{"formula": "In2Nb6VCl18", "sg": "R-3", "xc": "r2SCAN+U", "elastic constant C11 [GPa]": 46.4, "elastic constant C12 [GPa]": 24.2, "elastic constant C13 [GPa]": 19.6, "elastic constant C33 [GPa]": 66.9, "elastic constant C44 [GPa]": 21.2, "elastic constant C14 [GPa]": -3.2}
{"formula": "C12H2F8N2", "sg": "P21/c", "xc": "r2SCAN+rVV10", "n(F 2p) per atom summed over filled states": 5.2, "mean energy of the filled fluorine 2p states measured from the valence band edge [eV]": -6.28}
{"formula": "SrScPt2Al", "sg": "I-4m2", "xc": "DFT (r2SCAN)", "product of resistivity and electron mean free path along the least favourable axis [×10⁻¹⁶ Ω m²]": 18.5}
{"formula": "intermetallic Mg2AuSn", "sg": "P4/mmm, No. 123", "xc": "DFT (r2SCAN)", "n(Au 5d) per atom summed over filled states": 9.8, "occupied Au 5d band centre relative to E_F [eV]": -5.13, "n(Sn 5s) per atom summed over filled states": 1.8, "occupied Sn 5s band centre relative to E_F [eV]": -7.20, "n(Sn 5p) per atom summed over filled states": 3.3, "occupied Sn 5p band centre relative to E_F [eV]": -3.07}
{"formula": "La4Ni13C4 (lanthanum nickel carbide)", "sg": "Cmmm, No. 65", "xc": "DFT (r2SCAN)", "imaginary part of the interband dielectric function at 0.5 eV": 67, "imaginary part of the interband dielectric function at 0.75 eV": 39, "imaginary part of the interband dielectric function at 1 eV": 29, "imaginary part of the interband dielectric function at 1.25 eV": 24, "imaginary part of the interband dielectric function at 1.5 eV": 22, "imaginary part of the interband dielectric function at 2 eV": 19}
{"formula": "FrKF4 (francium potassium fluoride)", "sg": "C2/c, No. 15", "xc": "r2SCAN shifted to the HSE06 gap", "long-wavelength refractive index": 1.47, "optical dielectric constant": 2.16, "refractive index at a wavelength of 589 nm": 1.50, "zero-frequency electronic birefringence Δn(0)": 0.257, "Δn(589 nm)": 0.306, "Abbe number (ν_d)": 19}
{"formula": "intermetallic Mg3AuSn", "sg": "Pmma, No. 51", "xc": "DFT (r2SCAN)", "V/N [Å3/atom]": 21.6}
{"formula": "BiS4SbTl2", "sg": "Imma, No. 74", "xc": "r2SCAN+rVV10", "V_zz at the Bi nucleus [×10²¹ V/m²]": 1.45, "Bi-site field-gradient asymmetry parameter": 0.15, "magnitude of the Bi quadrupole coupling constant [MHz]": 14.8, "highest-frequency Bi NQR line [MHz]": 2.46, "V_zz at the Sb nucleus [×10²¹ V/m²]": 1.55, "Sb-site field-gradient asymmetry parameter": 0.06}
{"formula": "MgNb2O6", "sg": "P21/c", "xc": "DFT (r2SCAN)", "m_e* [mₑ]": 2.10}
{"formula": "anti-CdI2-type silver subfluoride", "xc": "DFT (r2SCAN)", "optical dielectric constant (real part, 633 nm)": 0.79, "dielectric loss factor ε″ at 633 nm wavelength": 0.30}
{"formula": "BaAl2Te4 (barium aluminum telluride)", "sg": "I422, No. 97", "xc": "r2SCAN+rVV10", "bulk modulus B_0 [GPa]": 27}
{"formula": "RbCdP (rubidium cadmium phosphide)", "sg": "P6_3/mmc, No. 194", "xc": "r2SCAN+rVV10", "energy separation ΔE to the next valence band [eV]": 0.00}
{"formula": "Zr3Ru4Zn", "sg": "P4/mmm", "xc": "DFT (r2SCAN)", "C_abs/V of a small sphere in water (400–700 nm) [μm²/μm³]": 9.8, "C_abs/V of a small sphere in water (700–1350 nm) [μm²/μm³]": 5.5}
{"formula": "KHoS2 (potassium holmium sulfide)", "sg": "R-3m, No. 166", "xc": "r2SCAN+rVV10 shifted to the HSE06 gap", "remark": "4f levels left out", "photon energy hν at the 1 per micron onset of direct absorption [eV]": 4.03, "calculated E_onset − E_g [eV]": 0.79, "photon energy hν at the 10 per micron onset of direct absorption [eV]": 4.10, "direct absorption coefficient at 589 nm [per μm]": 0.00, "ideal solar cell efficiency η (thickness L = 0.5 μm, direct absorption) [%]": 0.0}
{"formula": "intermetallic MgCu2Au6", "sg": "C2/m, No. 12", "xc": "DFT (r2SCAN)", "imaginary part of the interband dielectric function at 0.5 eV": 105, "imaginary part of the interband dielectric function at 0.75 eV": 63, "imaginary part of the interband dielectric function at 1 eV": 32, "imaginary part of the interband dielectric function at 1.25 eV": 15, "imaginary part of the interband dielectric function at 1.5 eV": 7.8, "imaginary part of the interband dielectric function at 2 eV": 4.9}
{"formula": "Na2ZnS2 (sodium zinc sulfide)", "sg": "Ibam, No. 72", "xc": "DFT (r2SCAN)", "V/N [Å3/atom]": 20.9}
{"formula": "Tl3FeCl6 (thallium iron chloride)", "sg": "Cmc2_1, No. 36", "xc": "r2SCAN+U+rVV10", "absolute local spin moment on Fe including SOC [μB]": 3.87}
{"formula": "intermetallic CaY2Zn6", "sg": "P6/mmm, No. 191", "xc": "DFT (r2SCAN)", "C_abs/V of a small sphere in water (400–700 nm) [μm²/μm³]": 34, "C_abs/V of a small sphere in water (700–1350 nm) [μm²/μm³]": 4.7}
{"formula": "intermetallic MnFeNiAl", "sg": "F-43m, No. 216", "xc": "DFT (r2SCAN)", "V/N [Å3/atom]": 11.8}
{"formula": "intermetallic RhPtZn4", "sg": "C2/m, No. 12", "xc": "DFT (r2SCAN)", "n(Rh 4d) per atom summed over filled states": 8.8, "occupied Rh 4d band centre relative to E_F [eV]": -2.31, "n(Pt 5d) per atom summed over filled states": 9.3, "occupied Pt 5d band centre relative to E_F [eV]": -3.54, "n(Zn 3d) per atom summed over filled states": 10, "occupied Zn 3d band centre relative to E_F [eV]": -7.60}
{"formula": "MgMnSi4O10", "sg": "P4/ncc", "xc": "r2SCAN+U", "V/N [Å3/atom]": 12.2}
{"formula": "CrMo2S4", "sg": "C2/c", "xc": "DFT (r2SCAN)", "intraband plasma frequency [eV]": 1.12, "Fermi-surface rms average of v_F [×10⁵ m/s]": 2.11, "ρ_0λ product [×10⁻¹⁶ Ω m²]": 88.2, "lowest free-carrier plasma energy [eV]": 0.95, "plasma frequency along the direction where it is highest [eV]": 1.22, "ρ_0λ along the best axis [×10⁻¹⁶ Ω m²]": 75.2}
{"formula": "Pd4SnB", "sg": "Cmc21", "xc": "DFT (r2SCAN)", "average QTAIM atomic volume of Pd [Å3]": 17.0, "average QTAIM atomic volume of Sn [Å3]": 17.2, "average QTAIM atomic volume of B [Å3]": 6.4}
{"formula": "Ag3MnF6", "sg": "P21/c", "xc": "r2SCAN+U shifted to the HSE06 gap", "photon energy hν at the 1 per micron onset of direct absorption [eV]": 2.95, "calculated E_onset − E_g [eV]": 0.18, "photon energy hν at the 10 per micron onset of direct absorption [eV]": 3.65, "direct absorption coefficient at 589 nm [per μm]": 0.00, "ideal solar cell efficiency η (thickness L = 0.5 μm, direct absorption) [%]": 5.1}
{"formula": "intermetallic La2MgNi2", "sg": "P4/mbm, No. 127", "xc": "DFT (r2SCAN)", "⟨q_Bader⟩(La) [e]": 1.11, "⟨q_Bader⟩(Mg) [e]": 0.72, "⟨q_Bader⟩(Ni) [e]": -1.47}
{"formula": "Am2Ge (americium germanide)", "sg": "P-62m, No. 189", "xc": "DFT (r2SCAN)", "distance between the nearest americium and germanium atoms [Å]": 2.98}
{"formula": "Mg2NiWO6 (magnesium nickel tungsten oxide)", "sg": "R3, No. 146", "xc": "hybrid DFT (HSE06)", "calculated min. direct gap [eV]": 4.19, "calculated band gap with SOC [eV]": 4.02}
{"formula": "Ba2Pd3ZnGe4", "sg": "P-4m2", "xc": "DFT (r2SCAN)", "optical dielectric constant (real part, 633 nm)": -6.3, "dielectric loss factor ε″ at 633 nm wavelength": 12}
{"formula": "Br5PRb2", "sg": "I4mm, No. 107", "xc": "r2SCAN+rVV10 shifted to the HSE06 gap", "photon energy hν at the 1 per micron onset of direct absorption [eV]": 3.36, "calculated E_onset − E_g [eV]": 0.30, "photon energy hν at the 10 per micron onset of direct absorption [eV]": 3.40, "direct absorption coefficient at 589 nm [per μm]": 0.00, "ideal solar cell efficiency η (thickness L = 0.5 μm, direct absorption) [%]": 1.8}
{"formula": "C8H8AgF3N4O3S", "sg": "P-1", "xc": "r2SCAN+rVV10", "average QTAIM atomic volume of Ag [Å3]": 21.0, "average QTAIM atomic volume of C [Å3]": 8.0, "average QTAIM atomic volume of O [Å3]": 17.1, "average QTAIM atomic volume of N [Å3]": 12.7, "average QTAIM atomic volume of H [Å3]": 6.0, "average QTAIM atomic volume of S [Å3]": 4.7}
{"formula": "intermetallic La2Ni3AuGa4", "sg": "P-4m2, No. 115", "xc": "DFT (r2SCAN)", "C_abs/V of a small sphere in water (400–700 nm) [μm²/μm³]": 22, "C_abs/V of a small sphere in water (700–1350 nm) [μm²/μm³]": 6.0}
{"formula": "bismuth arsenate (BiAsO4)", "sg": "Pmn2_1, No. 31", "xc": "r2SCAN + SOC", "spin splitting ΔE_VB [meV]": 29, "energy separation of the spin-split conduction bands [meV]": 620}